| Formula | Theory | Remark | Gibbs adsorption energy within the harmonic approximation at 200 °C and 10 Pa [eV] | Gibbs adsorption energy within the harmonic approximation at 300 °C and 10 Pa [eV] | Gibbs adsorption energy within the harmonic approximation at 400 °C and 10 Pa [eV] |
|---|---|---|---|---|---|
| PF3 surface species on a Ni2Al3(10-11) slab with aluminum termination | rev-vdW-DF2 | this method missed its lab check on binding energies; an adsorbate has partly split; some starts fell apart, so it may be short-lived | -0.61 | -0.37 | -0.13 |
| CH3I adsorbed on Al/Cu-terminated η2-CuAl(001) (axes b < c < a) | r2SCAN+rVV10//rev-vdW-DF2 | the same calculation in rev-vdW-DF2 missed its lab check on binding energies | 0.46 | 0.68 | 0.89 |
| CH3CH(CH3)CH(CH3)CH3 adsorbed on Al/Ru-terminated RuAl(110) | rev-vdW-DF2 | this method missed its lab check on binding energies | 0.42 | 0.67 | 0.92 |